diamond cubic Si (space group Fd-3m), In on Si's site next to Zn on Si's site, charge 0, spin 1/2, about Cs symmetry, nucleus: Si with 1 Zn at 2.32 Å and 3 Si at 2.33 to 2.36 Å, 4.07 Å from the atom with the most spin
functional: r2SCAN on HSE06 geometries
remark: the cell is far too small for this state; rough, as it's sensitive to the k-mesh; the isotropic part lacks core polarization
Fermi-contact hyperfine coupling a for silicon-29: 7.42 MHz
A_dip(²⁹Si) (A∥ = A_iso + 2A_dip): -1.18 MHz